Computed values

β-Si3N4(0001) with 6.0 NH2 and 6.0 NH per nm², band of the bend of NH bonded to two Si (the highest in wavenumber of 3 such; one mode per cell) at the reacting site before the step N-HfCl3* + NH3 → N-HfCl2(NH2)* + HCl (earlier: HfCl4 binds at N-H and loses Cl as HCl), 1.5 nm² cell
functional: GGA-PBEsol
remark: such values missed their lab check in r2SCAN+rVV10
ω_harm: 1187 cm⁻¹

bare Ru(0001), band of the bend of CH bonded to two C (mixed with the bend of CH bonded to two C and Ru; one mode per cell) at the reacting site before the step C5H5* + H* → CpH (earlier: CpH dissociates at a bond to H), 1.0 nm² cell
functional: r²SCAN+rVV10
remark: such values missed their lab check in r2SCAN+rVV10
ω_harm: 893 cm⁻¹

clean Al(111), band of the symmetric N-C stretch of CH3 bonded to N (one mode per cell) at the reacting site before the step SiMe3* → SiMe2* + Me* (earlier: SiMe3(NMe2) dissociates at its bond to NMe2), 1.1 nm² cell
functional: GGA-PBEsol
remark: such values missed their lab check in r2SCAN+rVV10
ω_harm: 901 cm⁻¹

bixbyite In2O3 [Ia-3], nearest-neighbor W_In–Al_In pair, charge +3, C1 symmetry, local vibrational mode: the only one found about its light atoms, mainly a stretch of O-Al
functional: r²SCAN
remark: its lab check passed, but had no case like this
harmonic vibrational wavenumber: 668 cm⁻¹
harmonic wavenumber after ¹⁶O → ¹⁸O isotopic substitution of one oxygen atom 1.82 Å from the defect's aluminum: 653 cm⁻¹

alpha-cristobalite SiO2 (101) surface carrying 4.9 × 10¹⁴ single silanols/cm², band of the Si-O stretch of OH bonded to Si (mixed with the bend of OH bonded to Si; motion of the slab's own bonds; 5 modes per cell) at the reacting site after the step Hf-O-H* + AlMe3 → Hf-O-AlMe2* + CH4 (earlier: HfCl4 binds at O-H and loses Cl as HCl, then H2O replaces the grafted group's Cl with OH, releasing HCl (three times)), 1.6 nm² cell
functional: rev-vdW-DF2
remark: such values missed their lab check in r2SCAN+rVV10; the product may have lower forms
ω_harm (intensity-weighted mean): 921 cm⁻¹

bare Mo(110), band of the skeletal bend at Si bonded to three F and Mo (mixed with the Mo-F stretch of F bonded to Mo and Si; the lower in wavenumber of 2 such; one mode per cell) at the reacting site before the step F* + SiF3* → SiF4 (earlier: SiF4 dissociates at its bond to F), 1.1 nm² cell
functional: rev-vdW-DF2
remark: such values missed their lab check in r2SCAN+rVV10
ω_harm: 295 cm⁻¹

cubic Y2O3, nearest-neighbor V_O–Al_Y pair, charge +2, C1 symmetry, local vibrational mode: the 2nd highest of 3, mostly of atoms other than the defect's Al
functional: PBEsol at r²SCAN's lattice
remark: its lab check passed, but had no case like this; the structure may be metastable in r2SCAN; may lie within the host's longitudinal optical band
harmonic vibrational wavenumber: 624 cm⁻¹

amorphous InGaZnO4 with a surface OH density of 6.9 nm⁻², band of the bend of OH bonded to Ga (one mode per cell) at the reacting site before the step O-H* + O-Si(SiCl3)Cl2* → (O)2Si(SiCl3)Cl* + HCl (earlier: Si2Cl6 binds at O-H and loses Cl as HCl; SiCl3 = trichlorosilyl), 1.2 nm² cell
functional: rev-vdW-DF2
remark: such values missed their lab check in r2SCAN+rVV10; one small patch, and a learned potential made the glass
ω_harm: 848 cm⁻¹

hydroxylated (-111) surface of monoclinic HfO2 with 2.3 terminal OH/nm² and 2.3 bridging OH/nm², band of the bend of OH bonded to Ga and Hf (the lower in wavenumber of 2 such; one mode per cell) at the reacting site after the step O-H* + GaEt3 → O-GaEt2* + C2H6, 1.3 nm² cell
functional: GGA-PBEsol
remark: such values missed their lab check in r2SCAN+rVV10; the product may have lower forms
ω_harm: 593 cm⁻¹

CuAu-I ordered InGaAs2 [P-4m2], nearest-neighbor C_As–C_As pair, In and Ga in alternate (001) planes (the real alloy is mostly random), charge +2, C1 symmetry, local vibrational mode: the highest of 4 found about its light atoms, mainly a stretch of C-C
functional: HSE06 at r²SCAN's lattice
harmonic vibrational frequency (64-site supercell, single k-point): 1947 cm⁻¹

GaN(10-10) with 1 ML NH2 atop surface Ga and 1 ML H atop surface N (one per site), band of the Ga-N stretch of NH2 bonded to Ga (4 modes per cell) at the reacting site before the step N-H* + HfCl4 → N-HfCl3* + HCl, 1.0 nm² cell
functional: r²SCAN+rVV10
ω_harm (intensity-weighted mean): 602 cm⁻¹
harmonic frequency ω of the deuterated analog (D for H): 582 cm⁻¹

4H-SiC, nearest-neighbor Ti_Si–Si_C pair, 4H polytype, charge +3, Cs symmetry, local vibrational mode: the 5th highest of 6, mostly of atoms other than the defect's Si, in a phonon gap
functional: r²SCAN
remark: its lab check passed, but had no case like this; the ground state's spin is unsure
harmonic vibrational wavenumber: 649 cm⁻¹

hydroxylated hexagonal La2O3(0001) at a coverage of 10.0 OH per nm², band of the bend of OH bonded to three La (the higher in wavenumber of 2 such; 6 modes per cell) at the reacting site after the step O-H* + MoO2Cl2 → O-MoO2Cl* + HCl, 1.2 nm² cell
functional: rev-vdW-DF2
remark: such values missed their lab check in r2SCAN+rVV10; one of several forms of this termination; the product may have lower forms
ω_harm (intensity-weighted mean): 584 cm⁻¹

clean Ir(111), band of the antisymmetric C-H stretch of CH2 bonded to C and Ir (one mode per cell) at the reacting site after the step ZnEt2 → ZnEt* + Et*, 1.0 nm² cell
functional: rev-vdW-DF2
remark: such values missed their lab check in r2SCAN+rVV10; the product may have lower forms
ω_harm: 2979 cm⁻¹

zinc-blende CdTe [F-43m], nearest-neighbor Na_Cd–Cl_Te pair, charge 0, C3v symmetry, local vibrational mode: the 2nd highest of 2, 2-fold degenerate
functional: RPBE at r²SCAN's lattice
remark: the cell may be too small; may lie within the host's longitudinal optical band
harmonic vibrational frequency (64-site supercell, single k-point): 163 cm⁻¹

otherwise clean Si(001)-2×1, with its top layer of Ge, band of the bend of GeH bonded to Ge and two Si (2 modes per cell) at the reacting site after the step SiH2* → SiH* + H* (bridging neighbouring atoms of two dimers in one row (Ge and Ge)), 2.4 nm² cell
functional: rev-vdW-DF2
remark: the product may have lower forms
ω_harm (intensity-weighted mean): 541 cm⁻¹